Computed values

Task: estimate the HSE06 result for the F-terminated Si dangling bond (Si2O≡Si-F) near the SiO2/Si(001) interface (at a depth of 1.3 Å in the Si from interface 1) (remark: one site in one model; the site was built around H, so may be tight; a lower structure may be missing; not checked against measurements).
Answer: defect binding energy (positive if binding is favorable) relative to F_i placed 7.0 Å inside the Si, with the Fermi energy at the VBM of Si 2.75 eV, binding energy with respect to the fluorine interstitial 7.0 Å deep in the silicon (positive when bound) for a Fermi level in the middle of the silicon band gap 3.59 eV and energy released on capture of an interstitial F atom from 7.0 Å inside the Si (E_C − E_F = 0 in Si) 3.58 eV